DFT results

When ScTi₂Ru₃ [P3̄m1, no. 164] is calculated with PBEsol, the mass per unit volume is 8.385 g cm⁻³, the mean NN distance is 2.633 Å, the lattice constant a is 4.354 Å, the lattice constant c is 5.355 Å, the mean separation ⟨d⟩ between scandium and its 8 closest neighbors is 2.683 Å and the mean separation ⟨d⟩ between titanium and its 8 closest neighbors is 2.664 Å.

We ran LDA on a neutral vacant selenium site (Va_Se) in WVS₃Se [P3m1, no. 156] (24-atom host supercell, chemical potentials taken from the elemental phases) (remark: doubtful: it includes the strain energy of another functional's geometry) and found that its E_f is 2.90 eV.

We ran rev-vdW-DF2 on a neutral tungsten-on-molybdenum antisite (WMo) in ordered W₀.₅Mo₀.₅Se₀.₅Te₁.₅ [P3m1, no. 156] (24-atom host supercell, chemical potentials taken from the elemental phases) and found that its E_f is 0.50 eV.

When a (010) film of NbMn (about 11 Å thick ({110} on the underlying cubic axes), with Cr for the outermost Mn) is calculated with PBEsol, the magnetization M is 0.12 Bohr magnetons per atom.

When a (112̄0)-oriented Si₃Ge₂Sn surface [P3m1, no. 156] (H-terminated 4.0 Å slab) is calculated with PBEsol, the nucleus-to-nucleus film thickness excluding hydrogen atoms is 2.145 Å and the minimum interatomic distance excluding H atoms is 2.345 Å.

We ran PBEsol on a neutral titanium-on-zirconium antisite (TiZr) in ordered Zr₀.₅Ti₀.₅GeO₄ [Immm, no. 71] (48-atom host supercell, chemical potentials taken from the elemental phases) and found that its E_f is 0.62 eV.

When the (001) surface of Ni [Fm-3m] (5.2 Å film) is calculated with PBEsol, the density of states within about 0.2 eV of the Fermi energy is 1.618 states/eV per atom, the spin polarisation of the electronic states near the Fermi level is -78.90 % and the maximum atom-resolved spin moment is 0.779 Bohr magnetons.

We ran optB86b-vdW on a (001)-oriented Ir surface (film thickness 3.8 Å) and found that its density of states within about 0.2 eV of the Fermi energy is 1.821 states/eV per atom.

When a neutral La interstitial in La5Sb3 [P63/mcm] (32-atom cell, Sb-rich) is calculated with rev-vdW-DF2 (remark: doubtful: it includes the strain energy of another functional's geometry), the E_f is 2.68 eV.

When a (112̄0)-oriented ScAlP₂ surface [P3m1, no. 156] (film thickness 8.0 Å) is calculated with PBE, the CBM depth below vacuum is 3.75 eV.

We ran HSE06@PBE on ordered Cs₀.₇₅K₀.₂₅Br [Im3̄m, no. 229] and found that its calculated bandgap is 4.99 eV.

We ran LDA on an ultrathin sheet of tolbachite (CuCl₂) [C2/m, no. 12] (layer count 3) and found that its magnetization M is 0.08 Bohr magnetons per atom.